First-principles data

## hydroxylated α-cristobalite SiO2(101) (single silanols, 4.9 OH/nm²), reaction O-WF5* + H2S → O-WF4(SH)* + HF (co-reactant's ligand exchange; following O-H* + WF6 → O-WF5* + HF; the grafted W is bonded to one O of the surface), 1.63 nm² cell
RPBE//r2SCAN+rVV10 results
remark: not checked against measurements
reactant adsorption energy (negative if bound): 0.02 eV
energy of the separated products relative to the separated reactants: 0.81 eV
energy of reaction ΔE_r at the most favourable site studied (reactants and products both separated): 0.65 eV
energy of reaction with all products still adsorbed, relative to the isolated reactants: 0.75 eV
energy of desorption of the volatile reaction product: 0.07 eV